First-principles data

Calculations on LiTaIrAl (#216) with DFT (r2SCAN) yield a formation energy from the elements of -0.75 eV/atom.
Calculations on Sb substituting for Sn in TiNbZnSn (Pmmm) (1 in 8) with DFT (r2SCAN) yield a substitutional energy of 0.07 eV.